La2CuGaAl6 [P4mm, No. 99] was studied in PBEsol (remark: doubtful), where its D(E) averaged from about 0.2 eV below to about 0.2 eV above EF equals 0.388 states/eV per atom.

Within TASK, Y6InBiO2 [Fm-3m, No. 225] (-0.5% uniaxial strain along [110]) is found to have a D(E) averaged from about 0.2 eV below to about 0.2 eV above EF of 0.845 states/eV per atom.

TaRuCo [P63/mmc, No. 194] (at 9 GPa) was studied in SG4, where its D(E) averaged from about 0.2 eV below to about 0.2 eV above EF equals 0.640 states/eV per atom.

Hf2TaIr [P4/mmm, No. 123] (on the lattice of Hf2TaNi) was studied in r2SCAN, where its D(E) averaged from about 0.2 eV below to about 0.2 eV above EF equals 0.878 states/eV per atom, its avg. Fermi velocity vF equals 3.505 10⁵ m/s, its unscreened plasma energy averaged over polarisation directions equals 4.629 eV, its ħω_p,ab equals 5.220 eV, its c-axis Drude plasma frequency equals 3.129 eV and its ⟨ρλ⟩ (orientational average) equals 9.288 10⁻¹⁶ Ω m².

In5PSb4 [R3m] (-3% biaxial strain in the (0001) plane) was studied in PBEsol, where its D(E) averaged from about 0.2 eV below to about 0.2 eV above EF equals 0.044 states/eV per atom, its total energy per atom referenced to zero strain equals 18.06 meV/atom and its mean in-plane stress (negative in compression) equals -3.061 GPa.

Within PBEsol, TiNbNi2Zn2 [P-3m1] is found to have a D(E) averaged from about 0.2 eV below to about 0.2 eV above EF of 0.430 states/eV per atom, a Hill shear modulus of 78.44 GPa, an isotropic Young's modulus in the Voigt–Reuss–Hill (VRH) scheme of 204.2 GPa, a single-crystal elastic constant C11 of 307.3 GPa, a single-crystal elastic constant C12 of 127.5 GPa and a single-crystal elastic constant C13 of 89.83 GPa.

ZnSb2 [I4122, No. 98] was studied in PBEsol, where its D(E) averaged from about 0.2 eV below to about 0.2 eV above EF equals 0.097 states/eV per atom.

CaCu4In [F-43m, No. 216] was studied in BLYP, where its D(E) averaged from about 0.2 eV below to about 0.2 eV above EF equals 0.476 states/eV per atom.

Within r2SCAN, VW2CN2 [C2, No. 5] (at 15 GPa) is found to have a D(E) averaged from about 0.2 eV below to about 0.2 eV above EF of 0.329 states/eV per atom.

Within MS-B86bl, tungsten diphosphide (WP2) [Cmc21, No. 36] is found to have a D(E) averaged from about 0.2 eV below to about 0.2 eV above EF of 0.176 states/eV per atom.

Within PBEsol+D3, Ag2CdPbS2Se2 [Fmm2, No. 42] (+3.6% shear strain between [100] and [010]) is found to have a D(E) averaged from about 0.2 eV below to about 0.2 eV above EF of 0.166 states/eV per atom.

Within vdW-DF-cx, Nb4Rh [I4/m] is found to have a D(E) averaged from about 0.2 eV below to about 0.2 eV above EF of 0.732 states/eV per atom.

Ti6SnSb2 [P-62m, No. 189] was studied in r2SCAN (remark: doubtful: the average over energy may be far from the value at the Fermi level itself, and can even change the other way), where its D(E) averaged from about 0.2 eV below to about 0.2 eV above EF equals 0.597 states/eV per atom.

SrHg2O3 [Immm] was studied in WC, where its D(E) averaged from about 0.2 eV below to about 0.2 eV above EF equals 0.222 states/eV per atom.

CuTi2As3 [P-4m2, No. 115] (on the lattice of CuHf2As3) was studied in N12, where its D(E) averaged from about 0.2 eV below to about 0.2 eV above EF equals 0.601 states/eV per atom.

MgLaCu2Zn2 [P-3m1, No. 164] was studied in rSCAN, where its D(E) averaged from about 0.2 eV below to about 0.2 eV above EF equals 0.680 states/eV per atom.

Within PBEsol, CaZn2Cu4 [I4/mmm, No. 139] is found to have a D(E) averaged from about 0.2 eV below to about 0.2 eV above EF of 0.351 states/eV per atom, a Hill shear modulus of 36.42 GPa, an isotropic Young's modulus in the Voigt–Reuss–Hill (VRH) scheme of 97.31 GPa, a single-crystal elastic constant C11 of 146.2 GPa, a single-crystal elastic constant C12 of 89.68 GPa and a single-crystal elastic constant C13 of 58.15 GPa.

Within r2SCAN, PtAg4Sn [C2/m, No. 12] (remark: doubtful) is found to have a D(E) averaged from about 0.2 eV below to about 0.2 eV above EF of 0.277 states/eV per atom.

Zr4PtAg [P4/mmm, No. 123] was studied in r2SCAN, where its D(E) averaged from about 0.2 eV below to about 0.2 eV above EF equals 0.512 states/eV per atom, its unscreened plasma energy averaged over polarisation directions equals 3.778 eV, its ħω_p,ab equals 4.179 eV, its c-axis Drude plasma frequency equals 2.808 eV, its ⟨ρλ⟩ (orientational average) equals 17.86 10⁻¹⁶ Ω m² and its product of resistivity and electron mean free path in the ab plane equals 14.27 10⁻¹⁶ Ω m².

Within WC, CuLa2N2 [I4/mmm, No. 139] is found to have a D(E) averaged from about 0.2 eV below to about 0.2 eV above EF of 0.351 states/eV per atom.

Within AM05, InGa4P2Sb3 [R3m] (on the lattice of InGa4P2As3) is found to have a D(E) averaged from about 0.2 eV below to about 0.2 eV above EF of 0.025 states/eV per atom.

ScFe2In [Fm-3m, No. 225] was studied in WC, where its D(E) averaged from about 0.2 eV below to about 0.2 eV above EF equals 1.768 states/eV per atom, its avg. Fermi velocity vF equals 1.821 10⁵ m/s, its spin polarisation near the Fermi level equals -58.45 % and its highest spin moment of any atom equals 1.886 Bohr magnetons.

Within optB88-vdW, W3Si4 [I4/mmm, No. 139] (+2.25% shear strain between [110] and [001]) is found to have a D(E) averaged from about 0.2 eV below to about 0.2 eV above EF of 0.181 states/eV per atom.

W3V [Cmcm] was studied in HISS, where its D(E) averaged from about 0.2 eV below to about 0.2 eV above EF equals 0.304 states/eV per atom.